Computed values

| compound | symmetry | case | method | remark | result |
|---|---|---|---|---|---|
| Co3Fe2In | C2/m | - | PET-OMat-S (machine-learned potential) | - | bulk modulus K 148 GPa |
| CaFMgP | P4/nmm | - | GLLB-SC | doubtful | hole effective mass (harmonic mean over directions) 0.742 m_0 |
| CrMn2I6 | C2/m | +1% biaxial strain in the (001) plane, other dimensions held | r2SCAN+rVV10 | - | highest spin moment of any atom 4.487 μB; E_strain 1.293 meV/atom; half-trace of the in-plane stress tensor (compression negative) 0.664 GPa |
| In4PdPt3 | Im-3m | +1.5% [110] uniaxial strain, lateral dimensions fixed | DFT-r2SCAN | - | calculated band gap 0.0 eV |